Q: What does PET-OMAD-S (machine-learned potential) give for YSc (space group P-6m2, #187)?
A: The V/N is 27.3 Å^3/atom.

Q: What does PET-OMat-S (machine-learned potential) give for Cu3RhCo2Al6 (space group Cmmm)?
A: The modulus of rigidity (Hill average) is 58.92 GPa, the modulus of elasticity (Hill average) is 155.7 GPa, the highest Γ-point phonon frequency of the simulation cell is 358.0 cm⁻¹, the Poisson's ratio (Voigt–Reuss–Hill average) is 0.322, the isotropic aggregate VP is 5.995 km/s and the S-wave velocity of the polycrystalline material is 3.073 km/s.

Q: What does r2SCAN+rVV10 give for the (111) facet of metallic silver (Ag) (t_film = 4.8 Å) (remark: doubtful: it includes the strain energy of another functional's geometry)?
A: The E_surf is 1.15 J/m².
Experiment gives Ag (Fm-3m) a mean surface energy of 1.14 J/m².

Task: estimate the PBE result for the (11-20) facet of TlNaF₂ (space group R-3m, #166) (t_film = 7.0 Å) (remark: doubtful: it includes the strain energy of another functional's geometry).
Answer: E_surf 0.15 J/m²